First-principles data

Within GGA-PBEsol, a neutral carbon-on-silicon antisite defect (CSi) (next to 1 C) in orthorhombic GeSi4C in Imm2, #44 (simulation box of 30 atoms) is found to have an electronic density of states near the Fermi level (within about 0.4 eV) of 0.053 states/eV per atom. Within r²SCAN, a neutral palladium-on-silver antisite defect (PdAg) (next to 8 Ba) in monoclinic intermetallic Ba6PdAg5 in C2/m, #12 (simulation box of 36 atoms) is found to have an electronic density of states near the Fermi level (within about 0.4 eV) of 0.734 states/eV per atom. Within GGA-PBEsol, neutral nitrogen at an interstitial site (N_i) in tetragonal YAg2Si2 (yttrium silver silicide) in I4/mmm, #139 (simulation box of 25 atoms) is found to have an electronic density of states near the Fermi level (within about 0.4 eV) of 0.251 states/eV per atom. trigonal Mn4FeGe3 (manganese iron germanide) in P-31m, #162 was studied in MS1, where its electronic density of states near the Fermi level (within about 0.4 eV) equals 0.430 states/eV per atom, its near-EF spin polarization equals -19.81 % and its highest spin magnetic moment among all atomic sites equals 3.483 μ_B.